Computed values

HSE gives a Si dangling bond (backed by two O and one Si) with added H near the interface of SiO2 on Si0.75Ge0.25(110) strained to Si (1.4 Å into the amorphous SiO2 from interface 1) (remark: one site in one model; shallow levels aren't counted; a lower structure may be missing) a stable charge across the gap of Si0.75Ge0.25 of 0.00 e. RPBE on r2SCAN+rVV10 geometries predicts that isolated W atom on substrate-free 1H-MoS2 single layer with a through-thickness S divacancy, one S atom missing from each face at the same lateral site (remark: the same calculation in r2SCAN+rVV10 missed its lab check) has a binding energy (at its deepest site, against the free atom, positive if bound) of 4.43 eV, an energy relative to the free atom (at the transition state for passing through) of -1.41 eV, an energy relative to an adatom on the pristine sheet (at its deepest site) of -3.12 eV and an energy relative to an adatom on the pristine sheet (at the transition state for passing through) of -0.10 eV. r2SCAN on r2SCAN+rVV10 geometries gives an F atom (bonded to Si of the surface; one of 3 alike) of reacted ClF3 (split into Cl (on Si) and 3 × F (on Si)) on 2×1-reconstructed Si(100) slab with both atoms of every dimer singly Cl-terminated (coverage 0.85 per nm²) (remark: other products may be lower) a Bader charge of F (ground state) of -0.85 e, a Bader charge of F (with the core hole, counting its charge) of -0.04 e, an adsorbate's gain of Bader electrons with the core hole (which overstates the charge transfer) of 0.21 and a range of the initial-state F 1s shifts over the like atoms (highest less lowest) of 0.11 eV. HISS predicts that Ge incorporated on the N sublattice in beta-silicon nitride [P63/m] (on the N site with 3 Si neighbours at a mean 1.73 Å, net spin 1 μB at charge +2 and 0 μB at charge +1) (remark: one charge is never the lowest (negative U); this method missed its lab check) has a transition level above valence band (+2/+1) of 0.62 eV and a transition level below conduction band (+2/+1) of 6.00 eV.